RbH4VO2F4 in C2/c, neutral hydrogen self-interstitial (H_i), 24 atoms per supercell / sX-LDA (remark: doubtful) / theoretical widest gap near the Fermi level 3.894 eV
CuSbF6 in Fm-3m, neutral copper self-interstitial (Cu_i), 32 atoms per supercell / GGA-PBEsol / density of states within about 0.4 eV of the Fermi level 0.415 states/eV per atom / net spin moment of the cell 0.000 μB / largest spin moment on one atom 0.000 μB
Ge6S3SeTe2 in P1, neutral sulfur vacancy (VS) (5-fold site), 24-atom supercell, referenced to the pure elements / PET-OMat-S (machine-learned potential) (remark: doubtful) / defect formation energy 1.77 eV
MoNiB2 in Pnma / GGA-PBEsol / bulk modulus 283 GPa